Within rVV10, C6H2B2Cl2S4 [P-1, #2] (at 2 GPa) (remark: doubtful) is found to have a hole effective mass (harmonic mean over directions) of 2.098 m₀. Within LAK, ordered Cd2Ge0.5Si0.5O4 [P2/m, #10] (at the lattice parameters of Cd4SnSiO8) (remark: doubtful) is found to have a hole effective mass (harmonic mean over directions) of 5.376 m₀. NaInAsH [P63mc] was studied in EV93, where its hole effective mass (harmonic mean over directions) equals 0.300 m₀. Ag3P11 [Cm, #8] (at 4.5 GPa) was studied in revTPSS, where its hole effective mass (harmonic mean over directions) equals 0.323 m₀. Rb2CaSe2O8 [R-3m, #166] (-2.25% (0001) biaxial strain) was studied in TASK (remark: doubtful), where its hole effective mass (harmonic mean over directions) equals 4.129 m₀. NaLiBeGeSe4 [I-4, #82] (+1% [001] uniaxial strain) was studied in revTPSS, where its hole effective mass (harmonic mean over directions) equals 0.655 m₀, its elastic strain energy equals 0.051 meV per atom and its applied uniaxial stress (σ > 0 for tension) equals 0.124 GPa. cinnabar-type mercury(II) selenide [P3221, #154] (+3.6% [11-20]/[1-100] shear strain) was studied in LDA (VWN), where its hole effective mass (harmonic mean over directions) equals 0.775 m₀. Experimentally, unstrained HgSe (zinc blende, F-43m) has a hole mass of 0.78 m_e (single value). Within r2SCAN, a sheet of Al2SeS (on the lattice of Ga2SeS) is found to have a hole effective mass (harmonic mean over directions) of 2.603 m₀. bromoform (CHBr3) [P63, #173] was studied in r2SCAN (remark: doubtful), where its hole effective mass (harmonic mean over directions) equals 6.068 m₀. C8H20Cu2I2N4S4 [P-1, #2] was studied in rVV10 (remark: doubtful), where its hole effective mass (harmonic mean over directions) equals 4.183 m₀. C16H4Br4N4 [P-1, #2] was studied in rVV10 (remark: doubtful), where its hole effective mass (harmonic mean over directions) equals 0.972 m₀. CaSiH6 [R-3, #148] was studied in r2SCAN, where its hole effective mass (harmonic mean over directions) equals 0.774 m₀.